Calculated properties

compound, case, theory, minimum H–Pb interatomic distance in charge state +1 [Å], hydrogen displacement from the lattice site in the +1 charge state [Å]
B1 PbSe, hydrogen-on-selenium substitution (HSe), DFT-HSE06, 2.24, 1.03